First-principles data

* tetragonal GaZnFe$_2$ [I4/mmm]: HISS calculated band gap E$_g$ 0.0 eV